Computed values

a photovoltaic cell's simulation (drift-diffusion, with HSE06's gap and AMSET on r2SCAN's bands) predicts that CdAlSbS in R3m has a cell efficiency in sunlight of 4.2 %, a fill factor in sunlight of 56 %, a short-circuit current per watt in sunlight of 328 mA/W and an open-circuit voltage in sunlight of 0.23 V. a photovoltaic cell's simulation (drift-diffusion, with HSE06's gap and AMSET on r2SCAN's bands) predicts that Ca₂PI in R-3m has a cell efficiency in sunlight of 4.4 %, a fill factor in sunlight of 84 %, a short-circuit current per watt in sunlight of 33 mA/W and an open-circuit voltage in sunlight of 1.60 V. a photovoltaic cell's simulation (drift-diffusion, with HSE06's gap and AMSET on r2SCAN's bands) gives Rb₂Ge₂S₅ in C2/c a cell efficiency in sunlight of 0.259 %, a fill factor in sunlight of 76 %, a short-circuit current per watt in sunlight of 1 mA/W and an open-circuit voltage in sunlight of 2.56 V.